Computed values

At the DFT (r2SCAN) level, Cs2ScPu3O12 (space group R-3m) shows a magnetization M of 0.17 μB/atom.

According to DFT (r2SCAN), Ba₈NiSr₆ (space group R-3) has a magnetization M of 0.09 μB/atom.

According to DFT (r2SCAN), Ce₃InLi₃S₈ (space group R-3m) has a magnetization M of 0.00 μB/atom.

According to r2SCAN+U+rVV10, Tl2MnPuCl8 (space group P2/m) has a magnetization M of 0.00 μB/atom.

According to r2SCAN+U, Co₃F₈Zn (space group C222) has a magnetization M of 0.25 μB/atom.

According to r2SCAN+U, CrMn₅O₈ (space group C2/m) has a magnetization M of 0.00 μB/atom.

At the DFT (r2SCAN) level, C36 Fe₂Sc shows a magnetization M of 1.12 μB/atom.

At the DFT (r2SCAN) level, Rh4Pt5 (space group I4/mmm) shows a magnetization M of 0.54 μB/atom.

According to DFT (r2SCAN), MnPt₄Sc₃ (space group P4/mmm) has a magnetization M of 0.00 μB/atom.

According to DFT (r2SCAN), HfMnNiAl5 (space group I4mm) has a magnetization M of 0.39 μB/atom.

According to DFT (r2SCAN), BaIrRhZn (space group R3m) has a magnetization M of 0.13 μB/atom.

According to DFT (r2SCAN), V₇W (space group R-3m) has a magnetization M of 0.00 μB/atom.